Calculated properties

Formula  Case  Theory  Remark  Result
W_Ni substitutional defect at the interface between NiSi(001) and Si(001)  areal density 1.12 × 10¹⁴ cm⁻²  DFT-r2SCAN  the contact is strongly strained; a lone dopant may differ; an idealized interface; this method failed its lab check  energy relative to the main interface site (as an interstitial, in the interior of Si) 4.03 eV; energy relative to the main interface site (in place of Ni, in the third atomic layer of NiSi) 0.00 eV; energy relative to the main interface site (in place of Ni, in the fourth atomic layer of NiSi) 0.86 eV; energy relative to the main interface site (in place of Ni, in the interior of NiSi) 1.59 eV
Fd-3m HfMo2(111) on Pnma BaSi2O5(100)  -  r2SCAN+rVV10  this method failed a lab check: work of separation  work of separation 1.25 J/m²
pyrochlore Bi2Ru2O7(110)/cubic TiPtGe(110)  -  r2SCAN+rVV10  -  shortest distance across 1.79 Å; interface dipole -0.11 eV
tetragonal Y2Ge2O7(001)/rhombohedral SrNiF6(10-10)  -  r2SCAN+rVV10  -  shortest distance across 2.25 Å
PtGa2/SiGe(100) interface  -  r2SCAN with HSE06 band edges  this method failed its lab check  electron barrier 0.81 eV; hole barrier 0.23 eV
Zn0.125Mg0.875Se0.875Te0.125/Hg0.125Zn0.5Cd0.375Se heterostructure grown on InP(001)  -  HSE06+SOC  -  electron barrier from the first layer into the second -0.994 eV; hole barrier from the first layer into the second -0.415 eV; calculated first layer's gap 2.897 eV; calculated second layer's gap 1.488 eV
Al0.375Ga0.625As0.9375P0.0625/AlGaAs (Al fraction 0.8125) heterostructure grown on GaAs(001)  -  HSE06+SOC  -  electron barrier from the first layer into the second -0.127 eV; hole barrier from the first layer into the second 0.235 eV; calculated first layer's gap 1.858 eV; calculated second layer's gap 1.967 eV
amorphous Si0.6Ti0.4O2 on 4H-SiC  -  dielectric-dependent PBE0  a learned potential made the glass  calculated insulator gap 7.065 eV
WZr/amorphous HfO2 interface  -  DFT-r2SCAN  a learned potential made the glass; this method failed a lab check: effective work function on HfO₂  effective work function 3.517 eV
fcc Pt(110)/orthorhombic HfGeTe4(010)  -  r2SCAN+rVV10  -  shortest distance across 2.58 Å; interface dipole 1.13 eV
hexagonal TaB2(10-11)/tetragonal AgGaS2(101)  -  r2SCAN+rVV10  this method failed a lab check: work of separation  work of separation 1.34 J/m²
tetragonal Sr4As2O(001)/rhombohedral AlF3(01-12)  -  r2SCAN+rVV10  -  work of separation 0.65 J/m²; shortest distance across 2.36 Å; interface dipole -0.78 eV
R-3m LiPb(10-11) on P63mc CdS(11-20)  -  r2SCAN+rVV10  -  shortest distance across 2.40 Å; interface dipole -1.77 eV
amorphous SiO2/largely crystalline HfO2 with a layer of Sc-Y oxide containing 75% Sc and 25% Y  -  r2SCAN with HSE06's opening  a learned potential made the glass  calculated slab gap 5.037 eV
L-Mg2NF(001)/tetragonal Sr2TiO4(001)  -  r2SCAN+rVV10  -  work of separation 0.86 J/m²; shortest distance across 1.98 Å; interface dipole 1.30 eV
PdSi/ZnO(0001) interface  -  r2SCAN with HSE06 band edges  this method failed its lab check  electron barrier -0.02 eV; hole barrier 2.52 eV